Computed values

compound  case  functional  remark  result
single gas-phase pair of neutral B and S atoms  lowest potential curve found, separated-atom asymptote set to zero  scalar-relativistic PBE0  not checked against measurements  interatomic potential at 0.07 Å 10362.8 eV; interatomic potential at 0.1 Å 6153.9 eV; interatomic potential at 0.125 Å 4330.9 eV; interatomic potential at 0.15 Å 3209.2 eV; interatomic potential at 0.2 Å 1957.6 eV; interatomic potential at 0.25 Å 1291.2 eV
single gas-phase pair of neutral Co and Au atoms  lowest potential curve found, separated-atom asymptote set to zero  scalar-relativistic PBE0  not checked against measurements  interatomic potential at 0.35 Å 7585.6 eV; interatomic potential at 0.4 Å 5143.2 eV; interatomic potential at 0.45 Å 3613.9 eV; interatomic potential at 0.5 Å 2605.8 eV; interatomic potential at 0.6 Å 1392.0 eV; interatomic potential at 0.7 Å 760.5 eV
an isolated pair of neutral Li and F atoms  lowest electronic state found, relative to the separate atoms  scalar-relativistic MP2  not checked against measurements; less sure, as one determinant describes the pair poorly  interatomic potential at 0.1 Å 2223.5 eV; interatomic potential at 0.125 Å 1583.6 eV; interatomic potential at 0.15 Å 1173.3 eV
single gas-phase pair of neutral Be and Tc atoms  lowest potential curve found, separated-atom asymptote set to zero  scalar-relativistic r²SCAN  not checked against measurements  interatomic potential at 0.35 Å 1028.2 eV; interatomic potential at 0.4 Å 723.3 eV; interatomic potential at 0.45 Å 520.8 eV; interatomic potential at 0.5 Å 383.9 eV; interatomic potential at 0.6 Å 221.1 eV
single gas-phase pair of neutral B and Cs atoms  lowest potential curve found, separated-atom asymptote set to zero  scalar-relativistic MP2  not checked against measurements; the basis may hold a barely bound electron too tightly  interatomic potential at 0.15 Å 9035.4 eV; interatomic potential at 0.45 Å 821.8 eV
an isolated pair of neutral Mo and Pt atoms  lowest electronic state found, relative to the separate atoms  scalar-relativistic LDA  not checked against measurements; lacks spin-orbit coupling, which matters here  interatomic potential at 1.1 Å 145.9 eV; interatomic potential at 1.2 Å 88.33 eV; interatomic potential at 1.3 Å 52.73 eV; interatomic potential at 1.4 Å 30.31 eV; interatomic potential at 1.5 Å 16.36 eV; interatomic potential at 1.6 Å 7.761 eV
an isolated pair of neutral La and Lu atoms  lowest electronic state found, relative to the separate atoms  scalar-relativistic r²SCAN  not checked against measurements  interatomic potential at 0.4 Å 8491.6 eV; interatomic potential at 0.45 Å 5838.8 eV; interatomic potential at 0.5 Å 4150.3 eV; interatomic potential at 0.6 Å 2247.9 eV; interatomic potential at 0.7 Å 1272.3 eV; interatomic potential at 0.8 Å 750.3 eV
an isolated pair of neutral Mo and Lu atoms  lowest electronic state found, relative to the separate atoms  scalar-relativistic r²SCAN  not checked against measurements  interatomic potential at 1.4 Å 28.68 eV; interatomic potential at 1.5 Å 16.87 eV; interatomic potential at 1.6 Å 9.653 eV; interatomic potential at 1.8 Å 2.410 eV; interatomic potential at 2 Å -0.294 eV; interatomic potential at 2.2 Å -1.132 eV